Computed values

## AsCu3S2Se2 in C2, P atom occupying an As lattice site (P_As), 1-in-4 replacement
r2SCAN meta-GGA results
mean density of states in a window of roughly ±0.4 eV centred on E_F: 0.214 states/eV per atom

## BCNa in P6_3/mmc, (11-20) surface, film thickness 7.0 Å
HSE06 hybrid DFT results
computed direct gap E_g,dir: 1.792 eV

## MoN in P3m1, B atom occupying a N lattice site (B_N), 1-in-18 replacement
r2SCAN meta-GGA results
mean density of states in a window of roughly ±0.4 eV centred on E_F: 0.509 states/eV per atom

## Co2CuF8Sr in Cmmm, (010) surface, film thickness 3.6 Å
HSE06 hybrid DFT results
magnetization M: 0.58 Bohr magnetons per atom

## AgCu3Ni8Sn4 in P4/mmm
r2SCAN meta-GGA results
a: 4.249 angstrom
unit-cell edge length c: 11.78 angstrom

## C7Hf5NbTi in Cm, N atom occupying a C lattice site (N_C) (site 2 of 7), 1-in-21 replacement
MACE-MPA-0 (machine-learned potential) results
energy of substitution: -2.03 eV

## Co2Fe7TiVW in Cm
PET-OMat-S (machine-learned potential) results
modulus of rigidity (Hill average): 52.74 GPa
Young's modulus (Voigt–Reuss–Hill average): 137.1 GPa
highest Γ-point phonon frequency of the simulation cell: 325.0 cm^-1
energy relative to the composition-weighted average of TiVWCo9 and TiVWFe9 in their R3m forms: 2.701 meV atom⁻¹
isotropic Poisson ratio (VRH): 0.300
longitudinal sound velocity v_l (polycrystalline): 4.382 km/s

## Ge2W in I4/mmm, Cu atom occupying a Ge lattice site (Cu_Ge), 1-in-18 replacement
DFT-LDA results
mean density of states in a window of roughly ±0.4 eV centred on E_F: 0.327 states/eV per atom